At the DD-PBE0 level, F on O's site in amorphous InGaZnO4 of low density (5.24 g/cm³) (mean over sites) (remark: a learned potential made the glass; not checked against measurements; some of its traps are shallow in r2SCAN, and may ionise in a larger cell) shows a transition level below conduction band (+1/-1) of 0.02 eV.